{"formula": "ordered Mg0.5Hg0.5Te (100) surface", "sg": "Pmn21", "case": "6.9 Å thick film", "xc": "HSE06 hybrid DFT", "ionization potential (IP) [eV]": 5.7}
{"formula": "chlorargyrite (AgCl)", "case": "(001) facet, 13.6 Å thick film", "xc": "r2SCAN meta-GGA", "ionization potential (IP) [eV]": 5.6, "observed": "AgCl (Fm-3m): ionisation energy = 7.55 eV (UPS)"}
{"formula": "CdZnS2", "sg": "Pmc21", "case": "(110) surface, 3.4 Å film", "xc": "N12", "ionization potential (IP) [eV]": 5.8}
{"formula": "ZrBrCl", "case": "Br(Cl)× center in a sheet, 36 atoms per supercell", "xc": "HSE06 hybrid DFT", "remark": "doubtful", "ionization potential (IP) [eV]": 4.3}